r2SCAN with HSE06 band edges run on TaGaSrO5 (#15), Sr-site Li, in the growth that favours it most finished: formation energy (E_F = E_g/2) = 1.26 eV
r2SCAN with HSE06 band edges run on Al2CuAgO4 (#187), antisite Al on the Cu sublattice, in the growth that favours it most (remark: further charges may be stable) finished: formation energy (E_F = E_g/2) = 5.23 eV
r2SCAN with HSE06 band edges run on K2NiF4-type dicalcium silicate (#139), O-site Cl, site 4e at 0 0 0.16, in the growth that favours it most finished: formation energy (E_F = E_g/2) = 2.33 eV
r2SCAN+rVV10 with HSE06 band edges run on Al2Cs3Sb3 (#11), Cs-site Ba, site 2e at 0.96 0.25 0.6, in the growth that favours it most (remark: further charges may be stable) finished: formation energy (E_F = E_g/2) = 0.44 eV
r2SCAN+rVV10 with HSE06 band edges run on ordered W0.5Mo0.5Se2 (#187), Mo-site Re, in the growth that favours it most finished: formation energy (E_F = E_g/2) = 0.78 eV
r2SCAN with HSE06 band edges run on GaBi25O39 (#1), native Ga interstitial, in the growth that favours it most (remark: further charges may be stable) finished: formation energy (E_F = E_g/2) = 1.81 eV
r2SCAN with HSE06 band edges run on tin(IV) selenite (#14), native O interstitial, in the growth that favours it most finished: formation energy (E_F = E_g/2) = 1.76 eV
r2SCAN with HSE06 band edges run on Sr9Cu2Zn4O14 (C2/m), F on O's site, site 4i at 0.08 0 0.59, in the growth that favours it most finished: formation energy (E_F = E_g/2) = 0.99 eV